Crystal	Case	Functional	Remark	log k (base 10, k in s⁻¹) for the surface reaction from the adsorbed state at 250 °C
methylated amorphous SiO2 (a model of SiOCH), with 2.8 Si-CH3 and 1.4 OH per nm², carrying the product of O-H* + Ru(PhEt)(Et-chd) → O-Ru(PhEt)(Et-chd·H)*	reaction Ru(PhEt)(Et-chd·H)* + H2 → RuH(PhEt)(Et-chd·H)* + H* (with that H on an atom that held the fragment), 1.45 nm² cell, gas at 10 Pa	transition-state theory on optB88-vdW//r2SCAN+rVV10	not checked against measurements; a lower path may exist; one patch of a glass that a learned potential made; the slab may have a lower form	-1.5
clean Cu(111) surface	reaction Ru(EtCp)2 → Ru(EtCp)* + EtCp* (Ru(EtCp)2 = bis(ethylcyclopentadienyl)ruthenium) at a full inhibitor layer of butylamine (bound by BuNH2 → C4H10N* + ½ H2; 6.1 per nm²), less one molecule per cell,, 1.48 nm² cell, gas at 10 Pa	transition-state theory on rev-vdW-DF2//r2SCAN+rVV10	not checked against measurements; from a constrained structure, not a true saddle; the inhibitors move aside, over an unknown barrier; with estimated vibrations	-47.8
bare Ru(0001)	reaction ethanedithiol → C2H5S2* + H* (by C-H scission; ethanedithiol = 1,2-ethanedithiol), 1.01 nm² cell, gas at 10 Pa	transition-state theory on optB88-vdW//r2SCAN+rVV10	r2SCAN+rVV10 missed its lab check on sticking probabilities; with estimated vibrations	7.4
non-crystalline HfO2 with 6.7 surface OH groups per square nanometer	reaction O-[C6H11]* + HfCl4 → O-HfCl3* + [C6H11]Cl at a full inhibitor layer of 3-hexyne (bound by hexyne + H* → C6H11*; 2.5 per nm²), less one molecule per cell,, 1.19 nm² cell, gas at 10 Pa	transition-state theory on optB88-vdW//r2SCAN+rVV10	not checked against measurements; one patch of a glass that a learned potential made; with estimated vibrations	-2.9